DFT results

Formula; Symmetry; Case; Functional; Result; measured
Pd3P2S8; P-3m1; -; PBE+D3(BJ); "a-axis length 6.790 Å; lattice constant c 7.257 Å; ρ_calc 3.654 g cm⁻³; avg. NN distance rNN 2.111 Å; d_min(P–first shell) 1.915 Å; first-shell P bond distance (max.) 2.125 Å"; a = 6.836, c = 7.239 Å (trigonal, single crystal)
InAlSb2; R3m; at a pressure of 8 GPa; PBEsol; "a-axis length 4.300 Å; lattice constant c 21.07 Å; ρ_calc 5.690 g cm⁻³; avg. NN distance rNN 2.598 Å; Sb-site bond length averaged over the 4 nearest neighbours 2.635 Å"; -